LDA predicts that GaSn (space group P63/mmc, No. 194) (remark: doubtful: it includes the strain energy of another functional's geometry) has a formation energy of 0.1 eV per atom.
PET-OMAD-S (machine-learned potential) gives GeSeS (space group Ima2) (remark: doubtful: it includes the strain energy of another functional's geometry) a formation energy of -0.2 eV per atom.